First-principles data

orthorhombic GeS, conduction-band electrons; PBEsol on HSE06 bands + SOC; multivalley density of states effective mass (300 K): 1.5 m₀; 300 K effective density of states of the band: 4.4 ×10¹⁹ per cm³; model-predicted Seebeck coefficient α at a doping level of 1e18 cm⁻³ and T = 300 K: -510 μV K⁻¹; calculated maximum power factor S²σ at T = 300 K: 12 μW/(cm K²); clamped-ion dielectric permittivity ε(∞): 10.8; low-frequency dielectric constant ε(0): 18.7